Calculated properties

rev-vdW-DF2 run on bare (0001)-oriented cobalt surface, ordered monolayer of the carboxylic acid C7HF5O2 (R-COOH → RCOO* + ½ H2, R = pentafluorophenyl), surface density 3.17 molecules per nm², 2 in each cell (remark: this kind of calculation missed its lab check; such tilts were far too large) finished: average tilt of the tails away from the perpendicular to the surface = 5 deg
r²SCAN on HSE06 geometries run on ordered Hf0.5Zr0.5O2 (Pc), La substitutional on Zr adjacent to a Ta substitutional on Hf, polar orthorhombic phase, Hf and Zr in alternate (001) planes, charge -1, spin 1/2, about C1 symmetry, nucleus: O with 1 Ta at 2.05 Å, 1 Zr at 2.15 Å and 1 Hf at 2.17 Å, 2.05 Å from the atom with the most spin (remark: in a test radical the isotropic part was over 25% off the all-electron value) finished: ¹⁷O Fermi contact term = -0.32 MHz, ¹⁷O dipolar hyperfine coupling T (A∥ = a_iso + 2T) = -3.17 MHz
r²SCAN+rVV10 run on amorphous SiOₓ with x = 1.5 (modelled as Si44O66), reaction Si-O + H2 → Si-H + H-O of one molecule with one Si-O bond, at one 1.66 Å bond picked for a low transition state, with the attacked Si bonded to 3 O and 1 Si, and the leaving O to 2 Si at an angle of 121° to the bond, at the transition state (remark: the glass is a bond-switching model) finished: Bader atomic charge Q of the attacked silicon centre = 2.51 e, QTAIM charge of the leaving O atom = -1.54 e, Bader charge on the attacking H atom of the molecule = -0.57 e, Bader charge of the transferred hydrogen = 0.55 e
RPBE ΔSCF on r²SCAN+rVV10 geometries run on (111)-oriented CoSi2 with a bare surface ending in the atomic planes Si, Co, Si, Cl atom (bonded to Si and Co of the surface; one of 2 alike) of reacted SnCl4 (split into Cl2Sn (on Co and Si) and 2 × Cl (on Co and Si)), θ = 0.91 nm⁻² (remark: its lab check passed, but had no case like this; other products may be lower) finished: Cl 2p3/2 core-level binding energy relative to E_F (calibrated against one experimental peak) = 198.88 eV
LDA run on cation-codoped polar orthorhombic ZrO2 containing Sr (3.12% of cation sites) and Nb (6.25% of cation sites), no applied stress, one quasirandom Zr29Nb2SrO64 supercell, single-domain homogeneous reversal, Pbcm-mediated, O crossing from one side of the cation planes to the other (remark: not checked against measurements) finished: ferroelectric switching energy barrier = 121.8 meV per formula unit, energy of the switched state relative to the initial state, with the dopant sites unchanged = -0.2 meV per formula unit, ½ΔP on switching, c-axis component = 65.7 μC cm⁻²
rev-vdW-DF2 run on Ti(CH3)2Cp2 adsorbed on Si/Ti-terminated Ti5Si3(0001) (remark: the program warned about an electronic state) finished: d_min(C–Ti), adsorbate C to surface Ti = 2.26 Å, d_min(H–Ti), adsorbate H to surface Ti = 2.01 Å, longest Ti-C bond length in the adsorbate = 2.51 Å, max. C-C bond length (adsorbate) = 1.51 Å, C–H bond length in the adsorbate = 1.15 Å
TASK run on interstitial O near the interface of HfO2 on Si(001), 0.6 Å into the Si from interface 2, the lower (001) face of Si against HfO2, bonded to 2 Si at charge +2, bonded to 2 Si at charge 0 (remark: one site in one model; shallow levels aren't counted) finished: q(E_F = E_VBM), Si = 2 e, q(E_F = E_C), Si = 0.00 e
rev-vdW-DF2//r²SCAN+rVV10 run on HBr on GaAs(110) with OH on all top Ga sites and H on all top As sites, one per site, coverage 0.74 per nm², reacted: split into Br (on Ga) and H (on O), 1 Br-H bond opened (remark: not checked against measurements; the surface is metastable, as it has a lower form; other products may be lower) finished: reactive adsorption energy E_ads vs. gas-phase adsorbate (more negative = stronger binding) = -1.29 eV